DFT results

[HSE06 on r2SCAN geometries] amorphous In-Ga-Zn-O (In:Ga:Zn = 1:4:1), O atom (bonded to 2 Ga and 1 Zn; 2.88 Å from the defect) at an O vacancy holding one H (charge -1; as H on metal; the missing O was bonded to 3 Ga; nearest metals Ga at 1.8 Å, Ga at 2.0 Å, Ga at 2.3 Å, In at 2.8 Å and Ga at 2.9 Å) (remark: such values missed their lab check; a learned potential made the glass; metals trap two of the electrons, and in HSE06 such forms are almost never as stable as charge +1; includes a lasting rearrangement of the glass): quadrupole coupling C_Q of ¹⁷O = 5.56 MHz